DFT results

r2SCAN gives CsBiSe$_{2}$ (R$\bar{3}$m) a ρ$_{calc}$ of 6.05 g/cc, a formation energy ΔE$_{cp}$ relative to the most competing phases of -14 meV atom⁻¹ and an energy of cohesion of 2.91 eV atom⁻¹.
r2SCAN+U predicts that La2NiO4 (P4/nmm) has a theoretical E$_{g}$ (direct) of 2.57 eV.
r2SCAN predicts that LaSiPS$_{2}$ (Cc) has a volume of 24 Å³ per atom.
PBE gives Ba$_{2}$Pt (Pnnm) a volume of 44 Å³ per atom.
r2SCAN gives TmMn$_{6}$Ga$_{6}$ (Amm2) a formation enthalpy of -0.3 eV atom⁻¹.
HSE06 predicts that CsK$_{2}$Ag$_{3}$Sb$_{2}$ (R$\bar{3}$m) has a theoretical bandgap of 1.6 eV.
r2SCAN+rVV10 gives K2CoO2 (Ibam) a theoretical bandgap of 1.3 eV.
PBE gives LiZrCo$_{4}$ (F$\bar{4}$3m) a formation enthalpy of -0.2 eV atom⁻¹.
r2SCAN predicts that Ni$_{2}$VSi (Fm$\bar{3}$m) has a volume of 11 Å³ per atom.
r2SCAN gives NaSrSb (F$\bar{4}$3m) a ρ$_{calc}$ of 3.47 g/cc, a formation energy ΔE$_{cp}$ relative to the most competing phases of 52 meV atom⁻¹ and an energy of cohesion of 2.78 eV atom⁻¹.
In the lab, BeCO3 (phase not stated) shows a formation enthalpy of -245 kcal/mol (298.15 K). r2SCAN predicts that BeCO3 (P213) has a formation enthalpy of -1.9 eV atom⁻¹.
PBE gives TmIr$_{4}$B$_{4}$ (P4$_{2}$/nmc) a volume of 12 Å³ per atom.
r2SCAN gives Rb2BaHfSi2O8 (P-3m1) a formation enthalpy of -3.0 eV atom⁻¹.
r2SCAN+U gives Sr2FeRuO6 (C2/m) a largest atomic magnetic moment of 3.92 μB, a saturation magnetisation μ_0M_s of 0.00 T and an energetic preference for ferromagnetism over the lowest-lying alternative ordering of -66 meV per magnetic atom.
r2SCAN+U gives Ti$_{8}$O$_{11}$ (Cm) a magnetic moment per atom of 0.0 μ_B/atom.
r2SCAN+rVV10 gives BaCu(CO$_{3}$)F$_{2}$ (P6$_{3}$/m) a largest atomic magnetic moment of 0.73 μB, a saturation magnetisation μ_0M_s of 0.12 T and an energetic preference for ferromagnetism over the lowest-lying alternative ordering of 0.0 meV per magnetic atom.